Calculated properties

## aqueous cleavage of the Si-Ge bond of SiH2-Ge on an edge of a ten-atom cage cut from silicon and capped with H, as on a (100) face, with Si elsewhere (a cluster model of SiGe) by HF, 3 further explicit waters, etchant at 1 mol/L, associative path
ωB97M-V/SMD//B3LYP-D4 results
remark: this method missed its lab check; no saddle was found, so a constrained structure stands in for it
electronic energy of the second transition state (Si–Ge bond breaking) with respect to the isolated reactants: 44.7 kJ mol⁻¹

## Si–Ge bond cleavage in SiH$_2$(OH)-Ge(SiH$_3$)$_3$ (a cluster model of SiGe) by F⁻ in aqueous solution, 3 further explicit waters, etchant at 1 mol/L, associative path
ωB97M-V/SMD//B3LYP-D4 results
remark: this method missed its lab check; no saddle was found, so a constrained structure stands in for it
electronic energy of the second transition state (Si–Ge bond breaking) with respect to the isolated reactants: -53.6 kJ mol⁻¹